Calculated properties

Crystal & Space group & System & Method & E_f [eV per atom] & experimental value \\
\hline
monoclinic LiVF5 (lithium vanadium fluoride) & C2/c & - & r2SCAN+U & -3.08 & - \\
hexagonal SrAuP (strontium gold phosphide) & P63/mmc & - & r2SCAN meta-GGA & -1.05 & - \\
monoclinic barium pernitride & C2/c & nonmagnetic calculation & r2SCAN meta-GGA & -0.66 & BaN2 (C2/c): formation enthalpy -172 kJ/mol \\
scrutinyite (lead dioxide) & - & nonmagnetic calculation & r2SCAN meta-GGA & -0.95 & PbO2 (α, Pbcn): formation enthalpy -265.8 kJ/mol (298 K) \\